Simulation summary

- In₃GaAl₂As₆ in Cm, +2.4% biaxial strain parallel to (001): vdW-DF-cx volume 26.3 Å3/atom